DFT results

| crystal | space group | case | theory | remark | result |
|---|---|---|---|---|---|
| rhombohedral Pb₄S₂Se₃Sn | R3̄m, No. 166 | - | SevenNet-0 (machine-learned potential) | - | GH 20.15 GPa; Young's modulus E in the Hill approximation 52.71 GPa; elastic stiffness coefficient c11 72.06 GPa; elastic stiffness coefficient c12 27.98 GPa; elastic stiffness coefficient c13 37.95 GPa; elastic stiffness coefficient c33 59.71 GPa |
| 1T-Se₂Ti | - | freestanding sheet, 2 layers | optB88-vdW | - | electronic density of states near the Fermi level (within about 0.2 eV) 0.258 states/eV per atom |
| rhombohedral BiSbSeTe₂ | R3m, No. 160 | freestanding sheet, 1 layer | PBE+D3(BJ) | doubtful | electron affinity (EA) 4.4 eV |
| MoSi2C3 | P3m1 | - | DFT (PBEsol) | - | electronic density of states near the Fermi level (within about 0.4 eV) 0.344 states/eV per atom |
| trigonal MoSe₂Te₂W | P3m1, No. 156 | P at the Se position (PSe) (next to 3 W), 12.5% P | r2SCAN meta-GGA | doubtful: the moment doesn't fit the electron count, so bands are partly filled on this k-mesh | total magnetic moment per cell 0.618 Bohr magnetons; largest on-site spin moment 0.085 Bohr magnetons |
| monoclinic C₃GeSi₄ | Cm, No. 8 | (010) facet, 4.8 Å film | DFT (PBE) | - | average nearest-neighbour interatomic distance 1.914 Å; height difference between the highest and lowest nuclei in the film 4.700 Å; closest atom–atom distance 1.788 Å |
| Co | Fm-3m | (001) surface, 14.1 Å film | DFT (PBE) | - | magnetization M 1.7 μB/atom |
| Y2Se3 | R-3m | sheet, 2 layers | PET-OMat-S+D3(BJ) (machine-learned potential) | - | cleavage energy 0.3 J/m² |
| double perovskite Ba₂LiO₆Re | Fm3̄m, No. 225 | - | DFT-LDA | - | formation enthalpy -3.0 eV atom⁻¹ |
| orthorhombic IrSi₂Ti | Pmn2₁, No. 31 | - | DFT (PBE) | - | a 3.945 Å; lattice constant b 5.725 Å; lattice parameter c 5.054 Å; D_calc 8.619 g/cc; average nearest-neighbour interatomic distance 2.519 Å; closest atom–atom distance 2.472 Å |
| orthorhombic As₂Ti | Pnnm, No. 58 | (010) facet, 16.4 Å film | DFT (PBEsol) | - | average nearest-neighbour interatomic distance 2.559 Å; height difference between the highest and lowest nuclei in the film 15.59 Å; closest atom–atom distance 2.474 Å |
| tetragonal C₃Nb₂Ta | I4/mmm, No. 139 | (001) facet, 6.7 Å film | SCAN | - | work function Φ 3.4 eV |
| theta-Al₂Cu | I4/mcm, No. 140 | (101) facet, 5.7 Å film | DFT (PBE) | - | surface energy 1.1 J/m² |
| monoclinic Nb₂O₃PdS₃ | Cm, No. 8 | freestanding sheet, 1 layer | DFT-LDA | doubtful | work function Φ 5.7 eV |
| tetragonal Al₄CuZn | I422, No. 97 | Ag at the Cu position (AgCu), 1 in 4 | RPBE | doubtful: it includes the strain energy of another functional's geometry | substitutional energy 0.6 eV |
| InO₄V-V | - | - | DFT (PBE) | - | formation enthalpy -2.0 eV atom⁻¹ |
| hexagonal AsNaSr | P6̄2m, No. 189 | (101̄0) facet, 20.2 Å film | PBE0@PBE | - | electron affinity (EA) 1.8 eV |
| hexagonal La₅Sn₃ | P6₃/mcm, No. 193 | neutral Sn-site vacancy (VSn), 32-atom cell | DFT-LDA | - | electronic density of states near the Fermi level (within about 0.4 eV) 1.135 states/eV per atom |
| triclinic Al₅GaP₄Sb₂ | P1, No. 1 | S at the Sb position (SSb) (next to 4 Al), 1 in 4 | r2SCAN meta-GGA | doubtful | substitutional energy -0.9 eV |
| tetragonal KLaO₄Ti | P4/nmm, No. 129 | (100) facet, 7.6 Å film | HSE06 hybrid DFT | - | ionization energy 5.5 eV |
| rhombohedral Al₄As₂PSb | R3m, No. 160 | Ge at the Sb position (GeSb), 1 in 4 | DFT (PBEsol) | - | a 4.023 Å; lattice parameter c 40.01 Å; mean dopant–neighbour distance over the 4 closest atoms 2.442 Å; relative change in volume per atom -1.704 % |
| rhombohedral PbSe₂Sn | R3̄m, No. 166 | - | DFT (PBE) | - | formation enthalpy -0.5 eV atom⁻¹ |
| NbOI2 | C2 | sheet, 1 layer | PBE+D3(BJ) | - | cleavage energy 0.3 J/m² |
| orthorhombic CMo₂N₃Ti₂ | Imm2, No. 44 | (100) facet, 5.7 Å film | DFT (PBEsol) | - | electronic density of states near the Fermi level (within about 0.2 eV) 0.388 states/eV per atom |
| ZnMgSeTe | P3m1 | neutral Te vacancy, 36-atom cell, from the pure elements | SevenNet-l3i5 (machine-learned potential) | - | defect formation enthalpy ΔHf 2.4 eV |
| SnSi2 | Cm | C substituting for Sn (site 1 of 4), 12.5% C | r2SCAN meta-GGA | - | theoretical electronic gap between occupied and empty levels 0.000 eV |
| Fe₃Pt | - | (111)-cut slab, about 11 Å thick | DFT (PBE) | - | work function Φ 4.9 eV |
| NiAs-type CrSb | P6₃/mmc, No. 194 | (101̄0) facet, 3.5 Å film | DFT-LDA | doubtful: a reported test of magnetic order or of stability may not show what is said of it | magnetization M 1.6 μB/atom |
| monoclinic Ag₂AlAs₂GaI₂ | C2, No. 5 | (100) facet, 6.1 Å film | HSE06@PBE | - | electron affinity (EA) 3.4 eV |
| Al2GaP2As | Imm2 | (010) surface, 11.7 Å film | PET-OMAD-S (machine-learned potential) | - | surface energy 1.0 J/m² |
| monoclinic Fe₂Ni | C2/m, No. 12 | (100) facet, 18.4 Å film | DFT (PBEsol) | - | surface energy 2.5 J/m² |
| monoclinic Cd₃S₃Se₂Zn₂ | Cm, No. 8 | neutral S-site vacancy (VS) (next to 4 Cd), 30-atom cell | r2SCAN meta-GGA | - | average outward relaxation of the first-neighbor shell around the defect -0.415 Å; maximum host-atom displacement 0.587 Å |